First-principles data

When hexagonal Zr$_{3}$Rh$_{2}$In$_{3}$ (space group P$\bar{6}$2m, #189) is calculated with DFT-r2SCAN, the zirconium 4d occupation number per atom is 3.0, the mean energy of the filled zirconium 4d states measured from the Fermi level is -2.37 eV, the rhodium 4d occupation number per atom is 8.3, the mean energy of the filled rhodium 4d states measured from the Fermi level is -2.97 eV, the indium 5s occupation number per atom is 1.1 and the mean energy of the filled indium 5s states measured from the Fermi level is -6.08 eV. We ran r²SCAN+rVV10 on La4RhSe3 (space group Cmmm) and found that its lanthanum 5d occupation number per atom is 2.0, its mean energy of the filled lanthanum 5d states measured from the Fermi level is -2.77 eV, its lanthanum 4f occupation number per atom is 0.2, its mean energy of the filled lanthanum 4f states measured from the Fermi level is -2.39 eV, its rhodium 4d occupation number per atom is 8.3 and its mean energy of the filled rhodium 4d states measured from the Fermi level is -2.41 eV. We ran r²SCAN+rVV10 on monoclinic C$_{4}$H$_{12}$Cl$_{4}$Se$_{2}$Te (space group P2$_{1}$/c, #14) and found that its carbon 2p occupation number per atom is 3.4, its occupied C 2p band center relative to the valence band maximum is -5.30 eV, its hydrogen 1s occupation number per atom is 0.6, its occupied H 1s band center relative to the valence band maximum is -5.63 eV, its tellurium 5s occupation number per atom is 2.0 and its occupied Te 5s band center relative to the valence band maximum is -11.02 eV. When orthorhombic InTaTeO$_{5}$(TeO$_{3}$) (space group Pca2$_{1}$, #29) is calculated with DFT-r2SCAN, the tellurium 5s occupation number per atom is 1.4, the occupied Te 5s band center relative to the valence band maximum is -8.67 eV, the tellurium 5p occupation number per atom is 1.8, the occupied Te 5p band center relative to the valence band maximum is -4.85 eV, the oxygen 2p occupation number per atom is 4.9 and the occupied O 2p band center relative to the valence band maximum is -3.16 eV. When monoclinic Cs$_{3}$InS$_{3}$ (space group C2/m, #12) is calculated with r²SCAN+rVV10, the cesium 5p occupation number per atom is 5.9, the occupied Cs 5p band center relative to the valence band maximum is -7.72 eV, the indium 5s occupation number per atom is 0.9, the occupied In 5s band center relative to the valence band maximum is -5.50 eV, the indium 5p occupation number per atom is 1.6 and the sulfur 3p occupation number per atom is 5.1. We ran DFT-r2SCAN on orthorhombic Pd$_{2}$CuIn (space group Pmmn, #59) and found that its indium 5p occupation number per atom is 2.2 and its mean energy of the filled indium 5p states measured from the Fermi level is -3.71 eV. When monoclinic Tl$_{8}$HgO$_{4}$ (space group C2/m, #12) is calculated with r²SCAN+rVV10, the oxygen 2p occupation number per atom is 4.9 and the mean energy of the filled oxygen 2p states measured from the Fermi level is -2.92 eV. We ran DFT-r2SCAN on orthorhombic Zr$_{3}$Rh$_{2}$PdIn$_{2}$Al (space group Amm2, #38) and found that its indium 5s occupation number per atom is 1.1, its mean energy of the filled indium 5s states measured from the Fermi level is -6.14 eV, its indium 5p occupation number per atom is 2.3, its mean energy of the filled indium 5p states measured from the Fermi level is -2.65 eV, its aluminum 3p occupation number per atom is 2.3 and its mean energy of the filled aluminum 3p states measured from the Fermi level is -2.85 eV. We ran DFT-r2SCAN on orthorhombic La$_{6}$ZnAl$_{5}$ (space group Cmmm, #65) and found that its lanthanum 5d occupation number per atom is 2.3, its mean energy of the filled lanthanum 5d states measured from the Fermi level is -1.73 eV, its lanthanum 4f occupation number per atom is 0.2, its mean energy of the filled lanthanum 4f states measured from the Fermi level is -0.87 eV, its zinc 3d occupation number per atom is 10 and its mean energy of the filled zinc 3d states measured from the Fermi level is -7.09 eV. When tetragonal SrRuSb$_{2}$ (space group P4/nmm, #129) is calculated with r²SCAN+rVV10, the ruthenium 4d occupation number per atom is 7.7, the mean energy of the filled ruthenium 4d states measured from the Fermi level is -1.93 eV, the antimony 5s occupation number per atom is 1.7, the mean energy of the filled antimony 5s states measured from the Fermi level is -9.30 eV, the antimony 5p occupation number per atom is 3.7 and the mean energy of the filled antimony 5p states measured from the Fermi level is -2.78 eV. When monoclinic AsAtO$_{5}$ (space group Cc, #9) is calculated with DFT-r2SCAN, the oxygen 2p occupation number per atom is 4.9 and the occupied O 2p band center relative to the valence band maximum is -2.62 eV. We ran r²SCAN+rVV10 on monoclinic Ba$_{2}$Pd$_{2}$Sb (space group C2/c, #15) and found that its antimony 5p occupation number per atom is 4.3 and its mean energy of the filled antimony 5p states measured from the Fermi level is -2.52 eV. We ran DFT-r2SCAN on rhombohedral Y$_{3}$Ag$_{3}$TeS$_{8}$ (space group R$\bar{3}$m, #166) and found that its silver 4d occupation number per atom is 9.9, its occupied Ag 4d band center relative to the valence band maximum is -2.78 eV, its yttrium 4d occupation number per atom is 1.7, its tellurium 5s occupation number per atom is 2.0, its occupied Te 5s band center relative to the valence band maximum is -11.20 eV and its tellurium 5p occupation number per atom is 2.9. When monoclinic YSc$_{3}$O (space group P2$_{1}$/c, #14) is calculated with DFT-r2SCAN, the yttrium 4d occupation number per atom is 2.3, the mean energy of the filled yttrium 4d states measured from the Fermi level is -1.00 eV, the scandium 3d occupation number per atom is 1.7, the mean energy of the filled scandium 3d states measured from the Fermi level is -1.25 eV, the oxygen 2p occupation number per atom is 5.0 and the mean energy of the filled oxygen 2p states measured from the Fermi level is -6.20 eV. When tetragonal Y$_{2}$Au$_{4}$ZnIn (space group P4/mmm, #123) is calculated with DFT-r2SCAN, the indium 5s occupation number per atom is 1.3, the mean energy of the filled indium 5s states measured from the Fermi level is -5.91 eV, the indium 5p occupation number per atom is 2.5 and the mean energy of the filled indium 5p states measured from the Fermi level is -3.12 eV. When monoclinic LaIn$_{2}$AlSe$_{6}$ (space group C2/c, #15) is calculated with r²SCAN+rVV10, the lanthanum 5d occupation number per atom is 1.7, the lanthanum 4f occupation number per atom is 0.2, the occupied La 4f band center relative to the valence band maximum is -1.40 eV, the indium 5s occupation number per atom is 1.0, the occupied In 5s band center relative to the valence band maximum is -6.02 eV and the indium 5p occupation number per atom is 1.5. We ran r²SCAN+rVV10 on monoclinic CsPb$_{3}$Br$_{7}$ (space group C2/m, #12) and found that its cesium 5p occupation number per atom is 6.0, its occupied Cs 5p band center relative to the valence band maximum is -6.92 eV, its lead 6s occupation number per atom is 2.0, its occupied Pb 6s band center relative to the valence band maximum is -6.48 eV, its lead 6p occupation number per atom is 1.4 and its bromine 4p occupation number per atom is 5.4. We ran DFT-r2SCAN on tetragonal YScInGa (space group P4mm, #99) and found that its yttrium 4d occupation number per atom is 2.2, its mean energy of the filled yttrium 4d states measured from the Fermi level is -2.16 eV, its scandium 3d occupation number per atom is 1.9, its mean energy of the filled scandium 3d states measured from the Fermi level is -1.83 eV, its indium 5s occupation number per atom is 1.2 and its mean energy of the filled indium 5s states measured from the Fermi level is -6.05 eV. We ran DFT-r2SCAN on La2Mg16Bi (space group R3m) and found that its lanthanum 5d occupation number per atom is 3.0, its mean energy of the filled lanthanum 5d states measured from the Fermi level is -1.39 eV, its lanthanum 4f occupation number per atom is 0.1, its mean energy of the filled lanthanum 4f states measured from the Fermi level is -0.84 eV, its bismuth 6s occupation number per atom is 1.9 and its mean energy of the filled bismuth 6s states measured from the Fermi level is -11.42 eV. When triclinic K$_{3}$Cu$_{2}$HP$_{4}$O$_{14}$ (space group P$\bar{1}$, #2) is calculated with r²SCAN+U, the potassium 3p occupation number per atom is 6.0, the occupied K 3p band center relative to the valence band maximum is -11.06 eV, the copper 3d occupation number per atom is 9.2, the occupied Cu 3d band center relative to the valence band maximum is -2.96 eV, the hydrogen 1s occupation number per atom is 0.4 and the occupied H 1s band center relative to the valence band maximum is -7.86 eV. We ran DFT-r2SCAN on Ba2SrGa2O6 (space group I4/mmm) and found that its oxygen 2p occupation number per atom is 5.2 and its occupied O 2p band center relative to the valence band maximum is -1.95 eV. We ran r²SCAN+rVV10 on Cs2BaTa6O3Br15 (space group P-31c) and found that its oxygen 2p occupation number per atom is 4.8, its mean energy of the filled oxygen 2p states measured from the Fermi level is -4.99 eV, its bromine 4p occupation number per atom is 5.4 and its mean energy of the filled bromine 4p states measured from the Fermi level is -3.24 eV. We ran DFT-r2SCAN on Y2Pd3Ag4 (space group C2/m) and found that its yttrium 4d occupation number per atom is 2.1, its mean energy of the filled yttrium 4d states measured from the Fermi level is -2.74 eV, its palladium 4d occupation number per atom is 9.4, its mean energy of the filled palladium 4d states measured from the Fermi level is -2.84 eV, its silver 4d occupation number per atom is 9.8 and its mean energy of the filled silver 4d states measured from the Fermi level is -5.04 eV. We ran DFT-r2SCAN on Ba2Ga3Al4Sn (space group P-4m2) and found that its aluminum 3p occupation number per atom is 2.2, its mean energy of the filled aluminum 3p states measured from the Fermi level is -3.54 eV, its tin 5s occupation number per atom is 1.3, its mean energy of the filled tin 5s states measured from the Fermi level is -7.75 eV, its tin 5p occupation number per atom is 2.9 and its mean energy of the filled tin 5p states measured from the Fermi level is -3.46 eV. We ran r²SCAN+rVV10 on monoclinic C$_{16}$H$_{12}$Cl$_{4}$N$_{2}$O$_{2}$ (space group C2/c, #15) and found that its carbon 2p occupation number per atom is 2.6, its occupied C 2p band center relative to the valence band maximum is -5.70 eV, its hydrogen 1s occupation number per atom is 0.6, its occupied H 1s band center relative to the valence band maximum is -6.60 eV, its oxygen 2p occupation number per atom is 4.7 and its occupied O 2p band center relative to the valence band maximum is -3.35 eV. When orthorhombic Hf$_{2}$TiIr$_{2}$In$_{3}$ (space group Amm2, #38) is calculated with DFT-r2SCAN, the hafnium 5d occupation number per atom is 3.0, the mean energy of the filled hafnium 5d states measured from the Fermi level is -3.08 eV, the titanium 3d occupation number per atom is 2.8, the mean energy of the filled titanium 3d states measured from the Fermi level is -2.31 eV, the iridium 5d occupation number per atom is 7.9 and the mean energy of the filled iridium 5d states measured from the Fermi level is -3.51 eV. When hexagonal RbAs$_{4}$O$_{6}$I (space group P6/mmm, #191) is calculated with r²SCAN+rVV10, the oxygen 2p occupation number per atom is 4.8, the occupied O 2p band center relative to the valence band maximum is -4.29 eV, the iodine 5p occupation number per atom is 5.5 and the occupied I 5p band center relative to the valence band maximum is -1.46 eV. We ran DFT-r2SCAN on half-Heusler TaRuSb and found that its antimony 5p occupation number per atom is 3.5 and its occupied Sb 5p band center relative to the valence band maximum is -3.68 eV. When tetragonal Ba$_{2}$InGa$_{4}$Sn$_{3}$ (space group P$\bar{4}$m2, #115) is calculated with DFT-r2SCAN, the tin 5p occupation number per atom is 2.8 and the mean energy of the filled tin 5p states measured from the Fermi level is -3.26 eV. When orthorhombic Ta$_{2}$Nb$_{3}$W (space group Cmmm, #65) is calculated with DFT-r2SCAN, the tantalum 5d occupation number per atom is 3.9, the mean energy of the filled tantalum 5d states measured from the Fermi level is -1.67 eV, the niobium 4d occupation number per atom is 4.3, the mean energy of the filled niobium 4d states measured from the Fermi level is -1.84 eV, the tungsten 5d occupation number per atom is 4.9 and the mean energy of the filled tungsten 5d states measured from the Fermi level is -1.93 eV. When monoclinic HfZr$_{2}$Ni$_{2}$Pd$_{2}$As$_{4}$ (space group Pm, #6) is calculated with DFT-r2SCAN, the hafnium 5d occupation number per atom is 3.1, the mean energy of the filled hafnium 5d states measured from the Fermi level is -3.25 eV, the zirconium 4d occupation number per atom is 3.1, the mean energy of the filled zirconium 4d states measured from the Fermi level is -3.09 eV, the nickel 3d occupation number per atom is 8.9 and the mean energy of the filled nickel 3d states measured from the Fermi level is -2.36 eV. When tetragonal Eu$_{2}$NiH$_{6}$ (space group I4/mmm, #139) is calculated with DFT-r2SCAN, the hydrogen 1s occupation number per atom is 1.1 and the mean energy of the filled hydrogen 1s states measured from the Fermi level is -4.82 eV.